First-principles data

## Ca1 Co4 Zn8 (space group I4/mmm, no. 139)
r²SCAN results
average Ca Bader charge: 1.37 e
average Co Bader charge: -0.29 e
average Zn Bader charge: -0.03 e